First-principles data

## SrAg3Se3 in R-3, Bi substitutional on Ag (BiAg), 1 in every 12 substituted
PBEsol results
ΔE_sub: -0.6 eV

## 2H-CuAlO2, As substitutional on Al (AsAl), 1 in every 8 substituted
LDA results
remark: doubtful: it includes the strain energy of another functional's geometry
ΔE_sub: 7.2 eV

## Pb4SeTe3 in P-1, Bi substitutional on Pb (BiPb) (next to 1 Se and 5 Te), 1 in every 16 substituted
r2SCAN results
ΔE_sub: 1.3 eV

## Zr4AuSnC2 in P-6m2, Zn substitutional on Au (ZnAu), 1 in every 4 substituted
r²SCAN+SOC results
remark: doubtful: it includes the strain energy of another functional's geometry
ΔE_sub: 0.7 eV

## CoNi2InSb in P-6m2, Hg substituting for In, 1 in 6
MS-PBEl results
remark: doubtful: it includes the strain energy of another functional's geometry
ΔE_sub: 0.9 eV

## VNiP in P-62m, Ag substitutional on Ni (Ag(Ni)), 1 in every 9 substituted
PBEsol results
ΔE_sub: 3.0 eV

## Ti6Ga2C in P-62m, Zr substitutional on Ti (ZrTi) (14-fold site), 1 in every 18 substituted
PET-OMAD-S (machine-learned potential) results
ΔE_sub: 0.5 eV

## Y2IrRh in Fm-3m, Ni substitutional on Ir (NiIr), 1 in every 8 substituted
r2SCAN results
ΔE_sub: 1.2 eV

## Nb14ZnSn in P4/mmm, Zr substitutional on Nb (ZrNb) (site 1 of 5), 1 in every 28 substituted
N12 results
remark: doubtful: it includes the strain energy of another functional's geometry
ΔE_sub: 0.6 eV

## monoclinic ZrO2 in P21/c, Ca substitutional on Zr (CaZr), 1 in every 8 substituted
LDA results
remark: doubtful: it includes the strain energy of another functional's geometry
ΔE_sub: 6.9 eV

## In2AsSb in P1, Se substitutional on Sb (SeSb) (site 1 of 2), 1 in every 8 substituted
HSE06 results
remark: doubtful
ΔE_sub: -0.1 eV

## Au2Ga2Sn in P63/mmc, Si substitutional on Ga (SiGa), 1 in every 12 substituted
BLYP results
remark: doubtful: it includes the strain energy of another functional's geometry
ΔE_sub: 0.6 eV

## chalcostibite CuSbS2, C substitutional on S (CS) (3-fold site), 1 in every 16 substituted
r²SCAN+SOC results
ΔE_sub: 4.2 eV

## CdGa4O7 in C2/c, Ni substitutional on Ga (NiGa) (site 2 of 2), 1 in every 8 substituted
LDA results
remark: doubtful: it includes the strain energy of another functional's geometry
ΔE_sub: 4.4 eV

## Cs4Fe2O5 in C2/c, Mg substitutional on Fe (MgFe), 1 in every 8 substituted
PBEsol results
remark: not the ground state
ΔE_sub: -2.4 eV

## cubic Laves phase TaCr2, Mn substitutional on Ta (MnTa), 1 in every 8 substituted
PET-OMat-S (machine-learned potential) results
ΔE_sub: 1.2 eV

## Zr2AgS4 in I41/amd, Hf substitutional on Zr (HfZr), 1 in every 8 substituted
HSE06 results
ΔE_sub: 0.1 eV

## MoRu3Al2 in P4/mmm, Zn substitutional on Al (ZnAl), 1 in every 8 substituted
r²SCAN+rVV10 results
ΔE_sub: 1.6 eV

## IrNi6Cu in P4/mmm, Fe substitutional on Ni (FeNi) (next to 4 Ir and 8 Ni), 1 in every 24 substituted
PBEsol results
ΔE_sub: -0.2 eV

## triclinic CaGe2O5, Re substitutional on Ca (ReCa), 1 in every 4 substituted
r2SCAN results
ΔE_sub: 9.7 eV

## CuBC4N4 in P-43m, F substitutional on C (FC), 1 in every 16 substituted
PBEsol results
ΔE_sub: 2.0 eV

## In5Al2Sb7 in Cm, B substitutional on Al (BAl) (site 1 of 2), 1 in every 6 substituted
AM05 results
remark: doubtful: it includes the strain energy of another functional's geometry
ΔE_sub: 2.2 eV

## Pt2AgS4 in I41/amd, Br substitutional on S (BrS), 1 in every 16 substituted
PET-OMAD-S (machine-learned potential) results
ΔE_sub: 1.0 eV

## Ge2As2Te5 in P-3m1, Au substitutional on Ge (AuGe), 1 in every 8 substituted
HSE06 results
remark: doubtful: it includes the strain energy of another functional's geometry
ΔE_sub: 0.4 eV

## Ga2AlPSb2 in P1, As substitutional on P (AsP) (next to 3 Al and 1 Ga), 1 in every 6 substituted
r2SCAN results
ΔE_sub: 0.0 eV

## chalcopyrite CuAlSe2, Sn substitutional on Cu (SnCu), 1 in every 10 substituted
r2SCAN results
remark: doubtful
ΔE_sub: 3.0 eV

## ScGeTaO6 in P42nm, Hf substituting for Sc, 1 in 4
SCAN+rVV10 results
remark: doubtful: it includes the strain energy of another functional's geometry
ΔE_sub: 0.8 eV

## Heusler NbRu2Al, vanadium substitutional on Ru, 1 in every 16 substituted
r²SCAN+rVV10 results
ΔE_sub: 1.1 eV

## La2BiO2 in I4/mmm, Sc substituting for Bi, 1 in 5
PET-OMat-S (machine-learned potential) results
ΔE_sub: 1.8 eV

## GaAl2BAs4 in R3m, Sn substitutional on Ga (SnGa), 1 in every 4 substituted
LDA results
remark: doubtful: it includes the strain energy of another functional's geometry
ΔE_sub: 1.5 eV

## AgCNS in Pnnm, Hg substitutional on Ag (HgAg), 1 in every 8 substituted
LDA results
remark: doubtful: it includes the strain energy of another functional's geometry
ΔE_sub: 1.2 eV

## Cs4Au3Ag in Pmm2, Pd substitutional on Ag (PdAg), 1 in every 4 substituted
HSE06 results
remark: doubtful: it includes the strain energy of another functional's geometry
ΔE_sub: 0.1 eV